First-principles data

With optB88-vdW//r2SCAN+rVV10, we obtain for the reaction [C5H7O2]* + Ru(cymene)(chd) → [C5H7O2]Ru(cymene)* + chd (Ru(cymene)(chd) = (1,3-cyclohexadiene)(p-cymene)ruthenium) at a full inhibitor layer of acetylacetone (enol) (bound by Hacac → C5H7O2* + ½ H2; 3.4 per nm²), less one molecule per cell, on bare TiN(100) surface (slab cell with a surface area of 1.78 nm²) (remark: not checked against measurements; a higher saddle may lie on the way; from a constrained structure, not a true saddle; its electronic state is in doubt) an activation energy E_a referenced to the adsorbed state of 2.79 eV.
Calculations on the reaction O-H* + SiMe2(C2H4CF3)(NMe2) → O-SiMe2(C2H4CF3)* + HNMe2 (SiMe2(C2H4CF3)(NMe2) = (dimethylamino)dimethyl(3,3,3-trifluoropropyl)silane) on amorphous HfO2 with 6.7 OH per nm² (1.19 nm² cell) with r2SCAN+rVV10 (remark: this method missed its lab check on barriers; a higher saddle may lie on the way; one patch of a glass that a learned potential made) yield an activation energy E_a referenced to the adsorbed state of 0.95 eV and a transition-state energy relative to the separated reactants of -0.41 eV.
Calculations on the reaction MoOCl4 → MoOCl3* + Cl* (opening one of the surface's Si-Si bonds) on H-capped silicon (100)-(2×1) surface, one H on each atom of the dimers (slab cell with a surface area of 1.18 nm²) with rev-vdW-DF2//r2SCAN+rVV10 (remark: r2SCAN+rVV10 missed its lab check on barriers; a higher saddle may lie on the way; a spin crossing wasn't calculated; an electron probably moves on adsorption; an unconfirmed saddle; its electronic state is in doubt; the path was followed in a higher electronic state) yield an activation energy E_a referenced to the adsorbed state of 1.12 eV.
Calculations on the reaction F* + Hf(MeCp)2Me(OMe) → Me* + Hf(MeCp)2F(OMe) (Hf(MeCp)2Me(OMe) = methoxo(methyl)bis(methylcyclopentadienyl)hafnium) on F-terminated amorphous SiO₂ (4.1 F nm⁻²) (slab cell with a surface area of 1.45 nm²) with HSE06-D3(BJ)//r2SCAN+rVV10 (remark: r2SCAN+rVV10 missed its lab check on barriers; a lower path may exist; one patch of a glass that a learned potential made; the adsorbed molecule has a nearly broken bond; the slab has a lower form) yield an activation energy E_a referenced to the adsorbed state of 1.21 eV.
With HSE06-D3(BJ)//r2SCAN+rVV10, we obtain for the reaction Si3H8 → SiH(SiH3)2* + H* on bare (100)-oriented Si₀.₅Ge₀.₅ surface reconstructed into a p(2×2) pattern of tilted dimers (slab cell with a surface area of 1.22 nm²) (remark: r2SCAN+rVV10 missed its lab check on barriers; a lower path may exist; one random arrangement of the alloy) an activation energy E_a referenced to the adsorbed state of 0.29 eV and a transition-state energy relative to the separated reactants of -0.72 eV.